DFT results

At the EAM (force field) level, WAu3 (Fm-3m) (remark: doubtful: the cell and its end members may not have kept one structure) shows a ΔE_mix vs. Im-3m W and Im-3m Au of 416.1 meV atom⁻¹.

According to EAM (force field), the W-Au compound WAu (Pm-3m, no. 221) (remark: doubtful: the cell and its end members may not have kept one structure) has a ΔE_mix vs. Im-3m W and Im-3m Au of 669.9 meV atom⁻¹.